{"compound": "wurtzite gallium mononitride", "space_group": "No. 186", "system": "Au-for-Ga substitution, q = +1, S = 3/2, approximately C_3v symmetry", "method": "DD-PBE0 on HSE06 geometries", "net spin on all the Au atoms [electrons]": 0.80, "net spin on all the Ga atoms [electrons]": 0.03, "net spin on all the N atoms [electrons]": 2.16}